Calculations on Zn substituting for As in Cu3AsS4 (space group P-43m) (1 in 8) with DFT-PBEsol yield a density of states within about 0.4 eV of the Fermi level of 0.437 states/eV per atom.
Experimentally, Co3Si (phase not stated) has a band gap of 0 eV (metallic, no gap). With HSEsol, we obtain for Co3Si (space group Pmmn) a calculated band gap of 0.00 eV.
Calculations on Cs2 Se4 Sr1 Zn2 (space group C2/m, No. 12) with DFT-HSE06 yield a volume of 31.8 Å³ per atom.
With HSE12s, we obtain for the (010) surface of RaAg2SnS4 (space group I222) (14.5 Å film) an electron affinity of 3.95 eV.